AM05 gives TaRh₂Al₅ in I4/mmm a N(E) within ~0.2 eV of EF of 0.175 states/eV per atom.
r2SCAN+SOC predicts that ordered Hf₂.₅Zr₀.₅ZnO in Amm2 (at 4 GPa) has a N(E) within ~0.2 eV of EF of 0.553 states/eV per atom.
hybrid DFT (HSE06) gives CaGe₂P₂ in R3̄m (+1.6% isotropic strain within the (0001) plane) a N(E) within ~0.2 eV of EF of 0.039 states/eV per atom.
mBEEF gives RuCoCu2Al6 in P3m1 a N(E) within ~0.2 eV of EF of 0.345 states/eV per atom.
hybrid DFT (HSE06) predicts that Pd₅Ag in C2/m (+1% isotropic strain within the (001) plane) has a N(E) within ~0.2 eV of EF of 1.106 states/eV per atom.
SCAN predicts that Ba₂RhPdSn₄ in Amm2 has a N(E) within ~0.2 eV of EF of 0.440 states/eV per atom.
BEEF-vdW predicts that Sc₄As₃S in Cmmm has a N(E) within ~0.2 eV of EF of 0.258 states/eV per atom.
DFT-LDA gives MgCo₂BiO₆ in R3 a N(E) within ~0.2 eV of EF of 0.417 states/eV per atom.
N12 gives HfZrTa2N4 in R3m (on the lattice of HfZrV2N4) a N(E) within ~0.2 eV of EF of 0.344 states/eV per atom.
DFT (PBEsol) gives Mn₂CoMg in F4̄3m (remark: not the ground state) a N(E) within ~0.2 eV of EF of 0.748 states/eV per atom, a mean carrier speed at the Fermi energy of 1.556 10⁵ m/s, a spin polarization ratio near the Fermi energy of 17.38 % and a largest on-site spin moment of 3.269 μ_B.
hybrid DFT (HSE06) gives Pd₂Pb₃ in P6₃/mmc a N(E) within ~0.2 eV of EF of 0.321 states/eV per atom, a modulus of rigidity (Hill average) of 21.64 GPa, a modulus of elasticity (Hill average) of 59.26 GPa, an elastic constant C11 of 95.48 GPa, an elastic constant C12 of 61.80 GPa and an elastic constant C13 of 64.27 GPa.
DFT-LDA gives LaMnSb2 in P4/nmm a N(E) within ~0.2 eV of EF of 1.014 states/eV per atom and a largest on-site spin moment of 3.144 μ_B.